Calculated properties

1. ordered Ge0.5Si0.5P (Cm, No. 8): PBE+D3(BJ) energy of formation -0.1 eV/atom
2. ordered In0.5Ga0.5P0.25Sb0.75 (R3m, No. 160): vdW-DF-cx (remark: doubtful: it includes the strain energy of another functional's geometry) energy of formation -0.1 eV/atom